With r²SCAN+U+rVV10, we obtain for Cu2CoSbO5 (Cm) a maximum on-site magnetic moment of 2.63 μ_B, a saturation magnetic polarisation Js of 0.03 T, an absolute value of the spin polarization at EF of 20 % and an energy of the lowest non-ferromagnetic order relative to the ferromagnetic state of -16 meV per magnetic atom. With r²SCAN+U, we obtain for CaSeO3 (No. 161) a density of 3.79 g/cm3. Calculations on ordered Rb0.25K0.5Li0.25Ge0.5Si0.5 (No. 62) with r2SCAN yield a cell volume per atom of 29.8 Å³ per atom. Calculations on Ti3InN3 (No. 123) with r2SCAN yield an E_form of -1.64 eV atom⁻¹. Calculations on Co8MgCu3O16 (No. 21) with r²SCAN+U yield an energy gain ΔE of the spin-spiral (SS) state vs. the lowest collinear state of 1.5 meV per magnetic atom, a twist rate of the spin spiral of 324 ° per nm, a modulation period of the spiral spin structure of 11 Å and an angular deviation δθ from collinearity for the nearest twisted spin pair in the magnetic spiral of 62 °. With HSE06, we obtain for Ba3Re2O9 (C2) a calculated energy band gap of 1.54 eV. Calculations on AgCu2AsO4 (C2/c) (compare: mixture) with BEEF-vdW against the same mixture relaxed again (remark: relaxed again to an a axis 11% longer than its try's) yield a ΔE vs. competing-phase mixture (BEEF-vdW) of -18 meV/atom. Calculations on CaI2 (No. 136) with r²SCAN+rVV10 yield an E_form of -1.80 eV atom⁻¹. Experiment gives CaI2 (P-3m1) a formation enthalpy of -535 kJ/mol (298 K). With r2SCAN, we obtain for Rh2SrSe4 (No. 62) a density of 6.86 g/cm3, a decomposition energy (negative if stable) of 56 meV/atom and a cohesive energy Ec of 4.24 eV atom⁻¹. Calculations on the (10-1) surface of MnOs2O6 (C2/m) with r2SCAN yield a work function of 5.21 eV. With r2SCAN, we obtain for Nb2InBaN5 (No. 19) a density of 5.34 g/cm3, a decomposition energy (negative if stable) of 45 meV/atom and a cohesive energy Ec of 5.49 eV atom⁻¹. Calculations on ZnSbCl7 (No. 14) with r²SCAN+rVV10 yield an E_form of -1.07 eV atom⁻¹. With r2SCAN, we obtain for ZrGeO (No. 63) an E_form of -1.89 eV atom⁻¹. Calculations on La2Cu2Tc3O10 (P21/c) with r²SCAN+U yield an E_form of -2.15 eV atom⁻¹. With PBEsol+DMFT at 600 K with a fixed double counting, we obtain for Mn4MoTi3 (No. 229) (double counting: fixed, bands: pbesol, kelvin: 600) a share of the density of states projected onto magnetic ions at the poorer gap edge in dynamical mean-field theory (0 if there is no gap or a wide band sets it) of 0.00 %. Calculations on ordered Mg0.75Zn0.25S (No. 215) with r2SCAN yield an E_form of -1.47 eV atom⁻¹.